compound; symmetry; system; functional; result
HfZn; Pm-3m; -; the bands' velocities (r²SCAN, with PBEsol's spin-orbit correction); plasma energy ħω_p (r2SCAN) 2.45 eV
W4Mo5; I4/mmm; (211) surface; r²SCAN; work function 4.29 eV
CdBeSi2N4; I-4; -; Meep, on r²SCAN with the gap of HSE06; "wire-grid polarizer extinction ratio at 193 nm 18.6 dB; WGP transmission T (λ = 193 nm) 25 %"
Ag2CdGeSe4; I-4; temperature: 600, bands: hse06, carriers: electrons, doping: 19; r²SCAN's bands fitted to HSE06's (with spin-orbit coupling); HSE06+SOC band gap of the bands used 1.08 eV
SrHgBr4; I4_1/a; -; r²SCAN; net magnetic moment μ 0.00 Bohr magnetons per atom
BaLaO; P4/nmm; -; GGA-PBEsol; "D_calc 4.42 g/cm³; energy relative to competing phases 111 meV atom⁻¹; electronic DOS g(EF) 0.77 per eV per atom"
Mg4In2N; I4_1/amd; -; r²SCAN+rVV10; calculated band gap 0.00 eV
La2Pd2O7; Fd-3m; -; r²SCAN+rVV10; "shear modulus 77 GPa; Young's modulus 203 GPa"
spinel magnesium thiochromite; -; -; r²SCAN; "D_calc 3.23 g/cm³; energy relative to competing phases -23 meV atom⁻¹; energy of cohesion 4.18 eV/atom"
anti-Ruddlesden–Popper Ca4Bi2O; -; -; r²SCAN, of the electrons alone, at long wavelengths; "optical refractive index 2.948; birefringence 0.129"
barium manganese arsenide; I4/mmm; -; r²SCAN; "shear modulus 30 GPa; Young's modulus 74 GPa"
ScHf5N5; R3m; -; r²SCAN; electron-phonon resistivity at 300 K 33.5 μΩ-cm